- TiW (P21/m, #11): r2SCAN mean Ti Bader volume 11.2 Å3, mean W Bader volume 21.1 Å3